Simulation summary

Calculations on NaBO<sub>2</sub> in I-42d, No. 122 with HSE06 yield a calculated minimum direct band gap of 8.36 eV, a ρ<sub>calc</sub> of 3.24 g/cm^3 and a formation energy with respect to competing phases of 81 meV per atom. Experimentally, NaBO2 (hexagonal, R-3c) has a density of 2.46 g/cm³ (293 K).
Calculations on RbCa(CO<sub>3</sub>)F in P-6m2, No. 187 with HSE06 yield a calculated minimum direct band gap of 6.15 eV.
Calculations on ZnSe<sub>2</sub>S in Ama2, No. 40 with HSE06 yield a calculated minimum direct band gap of 1.97 eV.
With r2SCAN+U, we obtain for BaAgCoF6 in R3 (no spin) a calculated minimum direct band gap of 3.32 eV.
With HSE06, we obtain for Cu<sub>2</sub>BeSiSe<sub>4</sub> in Pmn2<sub>1</sub>, No. 31 a calculated minimum direct band gap of 1.92 eV.
Calculations on Zr<sub>2</sub>COI<sub>2</sub> in P2/c, No. 13 with HSE06 yield a calculated minimum direct band gap of 2.12 eV.
With HSE06, we obtain for PdP2O6 in Pmna a calculated minimum direct band gap of 4.05 eV.
Calculations on NaBiP2S6 in Pc with r2SCAN+rVV10 yield a calculated minimum direct band gap of 1.63 eV.